rev-vdW-DF2 gives Co(C2H5)Cl/Co(0001) a shortest bond from adsorbate Co to surface Co of 2.24 Å, a nearest surface Co distance from adsorbate C of 2.23 Å, a nearest surface Co distance from adsorbate Cl of 2.33 Å, a d_Co–C of the adsorbed species of 1.95 Å, a d_max(C-H) within the adsorbate of 1.14 Å and a d_C–C of the adsorbed species of 1.53 Å.